Computed values

1. triclinic Bi3 O7 Sb1 (P-1), Sn_Bi defect, 2i site at (0.26, 0.54, 0.37): r2SCAN with HSE06 band edges zero-phonon line for electron capture in charge state 0 2.06 eV, reorganization energy for electron capture by the q = 0 defect 1.12 eV, mean phonon energy E_ph for capture of an electron by the 0 charge state 46 meV, lower limit of the Huang-Rhys parameter for electron capture at q = 0 24.5, classical NMP barrier (e⁻ capture, initial charge state 0) 0.20 eV, emission peak energy for radiative electron capture in charge state 0 0.94 eV
2. Ti3GeO8 (C222), Cl on O's site, site 8l at 0.25 0.46 0.75: r2SCAN with HSE06 band edges (remark: further charges may be stable) zero-phonon line for hole capture in charge state 0 3.67 eV, E_rel (h⁺ capture at q = 0) 0.66 eV, average vibrational quantum for hole capture by a center of charge 0 86 meV, lower bound on the Huang–Rhys factor S for hole capture in charge state 0 7.6, classical nonradiative hole-trapping barrier (defect charge 0 before capture) 3.46 eV, luminescence band maximum for radiative capture of a hole by the defect with charge 0 3.01 eV
3. orthorhombic yttrium metaborate (Ibam), Cl_O defect, Wyckoff 8j, x = 0.07, y = 0.16, z = 0: r2SCAN with HSE06 band edges (1+/1-) CTL above the VBM 4.89 eV, (1+/1-) CTL below the CBM 2.04 eV
4. UCo (I213), (110) surface, ending in U over UCo: DFT-r2SCAN displacement of surface uranium atoms away from the middle of the slab -0.09 Å
5. rhombohedral Ag2 Cd3 P10 (R3m), V_Cd defect: r2SCAN with HSE06 band edges (remark: further charges may be stable) (0/2-) CTL above the VBM 0.86 eV, (0/2-) CTL below the CBM 0.67 eV
6. tetragonal Au2 Ca2 Pb1(100) surface (P4/mbm), terminated by a half-occupied layer of Pb, with Au beneath: DFT-r2SCAN electron work function 3.9 eV
7. cubic Bi3 Ga5 O12 (Ia-3d), hole trapped by its own lattice distortion: DFT-r2SCAN self-trapping energy 0.39 eV, height of the level above the top of the valence band 1.13 eV, strain energy of the distorted lattice 0.74 eV, hopping activation energy E_a 0.14 eV
8. tetragonal Fe1 Nb4 Ta5(110) surface (P4/mmm), Fe1 Nb4 Ta5-terminated, with Fe1 Nb4 Ta5 beneath: DFT-r2SCAN mean in-plane tensile surface stress 2.9 N/m
9. beta-trisilicon tetranitride (P63/m), Al_Si defect: DD-RSH-CAM (remark: further charges may be stable) FWHM at 300 K of the luminescence from electron capture by a centre of charge 0 0.73 eV
10. monoclinic Dy2 O1 S2 (P21/c), N_S defect, Wyckoff 4e, x = 0.42, y = 0.22, z = 0.47: r2SCAN with HSE06 band edges unpaired-electron count n_unp at a net charge of +3 0.00, unpaired-electron count n_unp at a net charge of +2 1, unpaired-electron count n_unp at a net charge of +1 0.00, unpaired-electron count n_unp at a net charge of -1 0.00
11. cubic SrVO3(110) surface (Pm-3m), terminated by a half-occupied layer of O, with SrVO beneath: DFT-r2SCAN electron work function 4.1 eV
12. Zn3TeSe2 (Cc), Se vacancy, site 4a at 0.39 0.42 0.13: DD-RSH-CAM (remark: further charges may be stable) (2+/0) CTL above the VBM 1.25 eV, (2+/0) CTL below the CBM 1.56 eV
13. triclinic Cu1 F6 Sn1(10-1) surface (P-1), terminated by a half-occupied layer of F, with 2 F, CuSn, 2 F and 2 F beneath: DFT-r2SCAN site-projected magnetic moment of the outermost Cu atoms 0.79 μB
14. ε-dititanium nitride(100) surface, Ti-terminated, with N beneath: DFT-r2SCAN displacement of surface titanium atoms away from the middle of the slab -0.25 Å
15. SbSe2 (C2/m), interstitial H, in the growth that favours it most: r2SCAN+rVV10 with HSE06 band edges formation energy at the VBM for charge state +1 0.64 eV, formation energy at the VBM for charge state -1 1.75 eV
16. triclinic Ag10 O13 Si4 (P-1), Sr_Ag defect, Wyckoff position 2i (0.21, 0.17, 0.56), chemical potentials set by the decomposition products: r2SCAN with HSE06 band edges formation energy with the Fermi level at midgap 0.39 eV